First-principles data

* MgPd2Al (P4/mmm): r2SCAN states at the Fermi level per eV per atom of its element (Pd 4d) 0.23, states at the Fermi level per eV per atom of its element (Al 3p) 0.47